DFT results

Nb3W3Mo2 in Cmm2 | MACE-MPA-0 (machine-learned potential) | bulk modulus B_0: 277 GPa
Cs₄Rb₂SbP in P-6m2 | DFT (PBEsol) | bulk modulus B_0: 11 GPa
Fe3Co3Pd4 in P3m1 | EAM (force field) | bulk modulus B_0: 162 GPa
CsKLiSb in P21/m | AM05 | bulk modulus B_0: 13 GPa